First-principles data

| Compound | Symmetry | System | Method | Remark | Result |
|---|---|---|---|---|---|
| Al2CLaMn2 | P4/mmm | neutral Al on the Mn site, 24-site supercell | r2SCAN+rVV10 | - | density of states within about 0.4 eV of the Fermi level 0.455 states/eV per atom; spin polarisation near the Fermi level 11.15 %; net spin moment of the cell 17.3 μB; largest spin moment on one atom 2.849 μB |
| AgGe2PdSr | I-4m2 | - | GGA-PBEsol | - | density of states within about 0.4 eV of the Fermi level 0.444 states/eV per atom |
| Nb4O5 | P42/nmc | Sn substituting for Nb, 1 in 16 | r2SCAN+rVV10 | doubtful: a missing or small moment may come from starting with too little spin, or none | density of states within about 0.4 eV of the Fermi level 0.283 states/eV per atom |
| Ge13Sn | P1 | substitutional Ga impurity at the Ge site (site 12 of 13), on 1 of 26 sublattice sites | GGA-PBEsol | - | density of states within about 0.4 eV of the Fermi level 0.141 states/eV per atom |
| α-Bi | - | - | r2SCAN+D4 | doubtful | density of states within about 0.4 eV of the Fermi level 0.151 states/eV per atom |
| Hf6Sb2V | P31m | neutral Hf vacancy (14-fold site), 27-site supercell | GGA-PBEsol | - | density of states within about 0.4 eV of the Fermi level 0.783 states/eV per atom |
| 2H-NbSe2 | P63/mmc | S substituting for Se, 1 in 16 | GFN1-xTB (tight binding) | doubtful: it relaxed to a cell whose proportions differ from the given one's by over 8% | density of states within about 0.4 eV of the Fermi level 1.014 states/eV per atom |
| Fe3Ga2Si4 | Cmcm | - | optPBE-vdW | - | density of states within about 0.4 eV of the Fermi level 0.359 states/eV per atom |
| CoNi14Cu | Amm2 | neutral Ni vacancy (site 2 of 7), 48-atom cell | BEEF-vdW | - | density of states within about 0.4 eV of the Fermi level 1.435 states/eV per atom; spin polarisation near the Fermi level -68.51 %; net spin moment of the cell 29.39 μB; largest spin moment on one atom 1.760 μB |
| ZrTiSeTe3 | Pm | - | r2SCAN+rVV10 | - | density of states within about 0.4 eV of the Fermi level 0.367 states/eV per atom |
| 2H-NbS2 | P6_3/mmc | - | vdW-DF-cx | - | density of states within about 0.4 eV of the Fermi level 0.707 states/eV per atom |
| CuNiP2Sr | I-4m2 | substitutional Co impurity at the Ni site, on 1 of 5 sublattice sites | r²SCAN | - | density of states within about 0.4 eV of the Fermi level 0.377 states/eV per atom |
| Fe2P-type GePd2 | - | substitutional Pb impurity at the Pd site (11-fold site), 5.56% Pb doping | GGA-PBEsol | - | density of states within about 0.4 eV of the Fermi level 0.247 states/eV per atom |
| MoSi2-type AlAu2 | - | substitutional Hg impurity at the Al site, on 1 of 9 sublattice sites | r2SCAN+SOC | - | density of states within about 0.4 eV of the Fermi level 0.240 states/eV per atom |
| Zr4In2AlGa | P4/mmm | - | WC | - | density of states within about 0.4 eV of the Fermi level 0.636 states/eV per atom |
| ScAuGa | Pnma | - | r²SCAN | - | density of states within about 0.4 eV of the Fermi level 0.449 states/eV per atom |